perovskite SrIrO₃ by r2SCAN -> vib. free energy (50 K) 55 meV/atom, vib. free energy (100 K) 53 meV/atom, vib. free energy (200 K) 41 meV/atom, vib. free energy (298 K) 20 meV/atom, vib. free energy (600 K) -80 meV/atom, vib. free energy (1000 K) -270 meV/atom
RbCu₃Se₂ (P3̄m1, No. 164) by r2SCAN+rVV10 -> vib. free energy (50 K) 23 meV/atom, vib. free energy (100 K) 15 meV/atom, vib. free energy (200 K) -12 meV/atom, vib. free energy (298 K) -51 meV/atom, vib. free energy (600 K) -214 meV/atom, vib. free energy (1000 K) -491 meV/atom